Within DFT-r2SCAN, the •Si≡C3 defect near the Al$_2$O$_3$/4H-SiC(0001) interface (0.8 Å into the 4H-SiC from interface 1, the Si face, (0001), of 4H-SiC against Al2O3, total charge +1, reaction: Si-H → bare Si + H in a nearby bond) (remark: one path at one site in one model; the end is hardly a minimum; the same calculation in HSE06 missed its lab check) is found to have an energy of the final state relative to the neutral passivated site alone and a hole at the valence edge of 4H-SiC of 2.66 eV.